Simulation summary

We ran r2SCAN meta-GGA on cubic Ba2GaVO6 (#225) and found that its mean electron effective mass is 1.74 electron masses.
When trigonal AuAlS2 (#156) is calculated with HSE06 hybrid DFT (remark: doubtful), the mean electron effective mass is 0.19 electron masses.
We ran r2SCAN meta-GGA on Na3Sr3P2Sb (P-62m) and found that its mean electron effective mass is 0.25 electron masses.
When trigonal InAlWO6 (#163) is calculated with SCAN+rVV10, the mean electron effective mass is 1.03 electron masses.